amorphous Si3N4 with NH2 and NH site densities of 4.3 and 4.3 nm⁻², respectively, vs. amorphous SiO2 with an OH site density of 4.1 nm⁻², initial uptake of HfCl4 after the inhibitor acetic acid (100 Pa; a layer with a one-molecule gap in each cell wherever it stays), precursor at 10 Pa by transition-state theory on ωB97M-V//r2SCAN+rVV10 (no better than guessing on published processes) (remark: r2SCAN+rVV10 missed its lab check on sticking probabilities; first steps on ideal surfaces, not a film's selectivity; one patch of a glass that a learned potential made; the slab has a lower form; this approach missed its lab check on selectivity; uptake on Si3N4 may be too high; uptake on SiO2 may be too low) -> log10(R_Si3N4/R_SiO2) for uptake at 150 °C 0.0, log10(R_Si3N4/R_SiO2) for uptake at 250 °C 0.2